{"compound": "Mo2C", "space_group": "Pbcn", "system": "dissolved Zn, rich limits set by the pure elements or spontaneous vacancies, ignoring other compounds", "method": "RPBE on r2SCAN geometries", "remark": "not checked against measurements", "equilibrium interstitial diffusion activation energy Q in the Mo-rich limit, measured from its lowest-energy site [eV]": 4.23, "equilibrium interstitial diffusion activation energy Q in the C-rich limit, measured from its lowest-energy site [eV]": 4.51}
{"compound": "wurtzite aluminum nitride", "space_group": "P6_3mc", "system": "B_Al–V_N center, charge 0, spin 1/2, about Cs symmetry, nucleus: N with 1 B at 1.60 Å and 3 Al at 1.90 to 1.94 Å, 1.6 Å from the atom with the most spin", "method": "r2SCAN on HSE06 geometries", "remark": "in a test radical the isotropic part was over 25% off the all-electron value", "¹⁴N Fermi contact hyperfine constant [MHz]": 16.9, "nitrogen-14 anisotropic hyperfine parameter (A∥ − a)/2 [MHz]": 1.84}